First-principles data

PBEsol+D3(BJ) run on AlAsHgSe (space group R3m, no. 160) finished: C13 = 47.52 GPa, C33 = 125.3 GPa, C44 = 21.96 GPa, ν (Hill average) = 0.340, vL (polycrystal) = 3.950 km s⁻¹, polycrystalline shear wave velocity = 1.945 km s⁻¹
rVV10 run on MgS2Sn (space group P63mc, no. 186) finished: C13 = 23.10 GPa, C33 = 73.67 GPa, C44 = 8.49 GPa, ν (Hill average) = 0.360, vL (polycrystal) = 4.111 km s⁻¹, polycrystalline shear wave velocity = 1.921 km s⁻¹
PBEsol run on RbCdP (space group P4/nmm) finished: C13 = 15.70 GPa, C33 = 37.08 GPa, C44 = 12.82 GPa, ν (Hill average) = 0.246, vL (polycrystal) = 3.309 km s⁻¹, polycrystalline shear wave velocity = 1.922 km s⁻¹
PBEsol run on AsNaTe2 (space group R-3m, no. 166) finished: C13 = 21.80 GPa, C33 = 49.85 GPa, C44 = 19.60 GPa, ν (Hill average) = 0.258, vL (polycrystal) = 3.466 km s⁻¹, polycrystalline shear wave velocity = 1.979 km s⁻¹
r2SCAN run on As2CaNiV (space group I-4m2, no. 119) finished: C13 = 52.41 GPa, C33 = 73.62 GPa, C44 = 12.53 GPa, maximum atom-resolved spin moment = 1.522 Bohr magnetons, ν (Hill average) = 0.346, vL (polycrystal) = 4.364 km s⁻¹
PBEsol run on CuHfSc (space group I4mm, no. 107) finished: C13 = 80.26 GPa, C33 = 134.6 GPa, C44 = 52.41 GPa, direction-averaged ωp = 3.483 eV, ωp (basal plane) = 3.980 eV, Drude ħω_p (c-axis component) = 2.174 eV
PBEsol run on GaGeIO6 (space group P312) finished: C13 = 59.66 GPa, C33 = 119.2 GPa, C44 = 38.92 GPa, ν (Hill average) = 0.321, vL (polycrystal) = 5.516 km s⁻¹, polycrystalline shear wave velocity = 2.831 km s⁻¹
PBEsol run on ScAgSe2 (space group P3m1) finished: C13 = 56.89 GPa, C33 = 107.0 GPa, C44 = 11.75 GPa, ν (Hill average) = 0.382, vL (polycrystal) = 4.026 km s⁻¹, polycrystalline shear wave velocity = 1.760 km s⁻¹
PBEsol run on MoNbRhTa (space group P4mm, no. 99) finished: C13 = 171.7 GPa, C33 = 372.5 GPa, C44 = 78.80 GPa, direction-averaged ωp = 5.087 eV, ωp (basal plane) = 5.072 eV, Drude ħω_p (c-axis component) = 5.118 eV
PBEsol run on LuTiN2 (space group R-3m) finished: C13 = 131.3 GPa, C33 = 467.7 GPa, C44 = 191.4 GPa, direction-averaged ωp = 5.568 eV, ωp (basal plane) = 5.416 eV, Drude ħω_p (c-axis component) = 5.862 eV
PBEsol run on Ca2O6ScTa (space group R-3, no. 148) finished: C13 = 88.72 GPa, C33 = 234.0 GPa, C44 = 10.43 GPa, ν (Hill average) = 0.391
PBEsol run on Ca2ZnTe3 (space group P-3m1) finished: C13 = 31.63 GPa, C33 = 79.35 GPa, C44 = 17.58 GPa, ν (Hill average) = 0.387, vL (polycrystal) = 3.441 km s⁻¹, polycrystalline shear wave velocity = 1.477 km s⁻¹